crystal & symmetry & system & functional & remark & result \\
\hline
amorphous 1:3:6 indium-gallium-zinc oxide & - & O atom (bonded to 1 In, 1 Ga and 2 Zn; to 1 In, 1 Ga and 1 Zn without the defect; 2.96 Å from the defect) at an O vacancy (charge +2; the missing O was bonded to 1 In and 3 Zn; nearest metals Zn at 2.0 Å, Zn at 2.0 Å, In at 2.4 Å, Zn at 2.5 Å and Zn at 2.9 Å) & r2SCAN & such values missed their lab check; a learned potential made the glass; the sign means little, as η is near 1 & C_Q (e²qQ/h) of ¹⁷O -3.31 MHz; electric-field-gradient (EFG) asymmetry η 0.96 \\
one In_N substitutional defect at 0.8 Å depth under the ε-TaN(10-11) surface with N termination & - & In moves off-site on relaxation & r²SCAN+rVV10 on rescaled rev-vdW-DF2 geometries & the same calculation in rev-vdW-DF2 missed its lab check on pure metals & substitutional formation energy of In on the N site, referenced to InH3(g) − 3/2 H2 for In and NH3(g) − 3/2 H2 for N -0.47 eV \\
zirconium diboride (ZrB2) & P6/mmm & magnesium interstitial & r2SCAN & not checked against measurements; may not be converged with the cell's size; it pushes an atom of B off its site & Mg defect formation energy (reference: elemental bulk Mg) 10.14 eV \\
gaseous IrO & - & name: iridium monoxide & G0W0@ωB97X-D3(BJ)//ωB97X-D3(BJ) & not checked against measurements; a ground state's spin is unsure & BE of occupied level 7 (levels counted from the highest, degeneracies grouped) 14.3 eV; BE of occupied level 8 (levels counted from the highest, degeneracies grouped) 14.7 eV; BE of occupied level 9 (levels counted from the highest, degeneracies grouped) 27.9 eV; BE of occupied level 10 (levels counted from the highest, degeneracies grouped) 29.5 eV \\
4H-SiC slab with SiO2-covered polar surfaces & - & O atom (bonded to 1 Si at 1.61 Å and 1 As at 1.83 Å with an angle of 114°; bonded to the added As; 3.0 Å into the amorphous SiO2 from the interface at the Si face (0001) of 4H-SiC) at a Si dangling bond (backed by three O) with As in place of the Si (charge 0; 4.7 Å into the amorphous SiO2 from the interface at the Si face (0001) of 4H-SiC) in a stack & PBEsol ΔSCF on HSE06 geometries & atoms' shifts narrowly missed their lab check; one small model of the interface & EB(O 1s, with defect) − EB(O 1s, same atom without defect) -0.55 eV; initial-state term of ΔEB(O 1s) relative to the same atom in the defect-free model -0.02 eV; final-state contribution to the O 1s core-level shift relative to the same atom without the defect -0.53 eV \\
β-Ga2O3 (C2/m) with Pb on 8.33% of the Ga sites (3.2×10²¹ cm⁻³) & - & periodic array of neutral dopants, site beside 6 O, at the undoped r2SCAN lattice, site symmetry m, no spin-orbit coupling & HSE06 on r²SCAN geometries & not checked against measurements & calculated band centre of the majority-spin Pb s impurity band in the band gap above the VBM 2.68 eV; calculated minimum energy of the majority-spin Pb s impurity band in the band gap, measured from the valence-band edge 2.44 eV; calculated maximum energy of the majority-spin Pb s-derived gap states above the VBM 2.79 eV; filling of the majority-spin Pb s level in the gap 100 %; fraction on the lead atom of the majority-spin Pb s level in the gap 41 % \\
gaseous SiH(NMe2) & - & name: (dimethylamido)hydridosilicon & binary-encounter-Bethe (BEB) theory on G0W0 levels//ωB97X-D3(BJ) & not checked against measurements & electron-impact total ionization cross section (TICS) at 70 eV 12.6 Å²; electron-impact total ionization cross section (TICS) at 100 eV 11.9 Å²; electron-impact total ionization cross section (TICS) at 200 eV 9.18 Å²; electron-impact total ionization cross section (TICS) at 500 eV 5.25 Å²; electron-impact total ionization cross section (TICS) at 1000 eV 3.15 Å² \\
isolated O atom on the clean (10-10) surface of wurtzite-phase ZnO & - & - & transition-state theory on r²SCAN+rVV10 & this method missed its lab check on barriers; the search for paths was incomplete; assumes that the spin changes freely along the path; the prefactor is assumed, and may be tenfold off & surface-diffusion hop rate per path, lowest-barrier direction, 25 °C 160 s⁻¹; surface-diffusion hop rate per path, lowest-barrier direction, 100 °C 31000 s⁻¹; surface-diffusion hop rate per path, lowest-barrier direction, 250 °C 1.3e+07 s⁻¹; surface-diffusion hop rate per path, lowest-barrier direction, 400 °C 3.8e+08 s⁻¹ \\